{"compound": "Cu2HfTe3", "space_group": "C2/m, No. 12", "method": "r²SCAN", "electron mass (along b) [m_e]": 0.27, "electron mass (at 12° from [101]) [m_e]": 1.5, "electron mass (at 23° from c) [m_e]": 3.3}
{"compound": "PdRuCl6", "space_group": "C2/m, No. 12", "method": "r²SCAN+rVV10", "electron mass (along c) [m_e]": 2.2, "electron mass (normal to the bc plane) [m_e]": 7.7, "electron mass (along b) [m_e]": 43}
{"compound": "KCeGeSe4", "space_group": "P21, No. 4", "method": "r²SCAN+rVV10", "electron mass (along b) [m_e]": 2.0, "electron mass (at 8° from the normal to the bc plane) [m_e]": 22, "electron mass (at 8° from c) [m_e]": 49}
{"compound": "YbBi2S4", "space_group": "Pnma, No. 62", "method": "r²SCAN", "electron mass (along a) [m_e]": 1.0, "electron mass (along b) [m_e]": 1.2, "electron mass (along c) [m_e]": 1.4}